DFT (r2SCAN) run on FeVF6 in R-3, start: r²SCAN finished: band gap of the r2SCAN starting point for G0W0 = 0.39 eV
DFT (r2SCAN) run on C2MnO6Zn in #148, start: r²SCAN finished: band gap of the r2SCAN starting point for G0W0 = 3.44 eV
DFT (r2SCAN) run on ZnNi4O5 in C2/m finished: band gap of the r2SCAN starting point for G0W0 = 2.30 eV
DFT (r2SCAN) run on BaMn2O3 in Immm, start: r²SCAN finished: band gap of the r2SCAN starting point for G0W0 = 1.41 eV
DFT (r2SCAN) run on CdMn4O5 in R-3m, start: r²SCAN finished: band gap of the r2SCAN starting point for G0W0 = 0.54 eV
DFT (r2SCAN) run on cubic perovskite F3KV, start: r²SCAN finished: band gap of the r2SCAN starting point for G0W0 = 2.28 eV
DFT (r2SCAN) run on F4MnNa in #12, start: r²SCAN finished: band gap of the r2SCAN starting point for G0W0 = 1.73 eV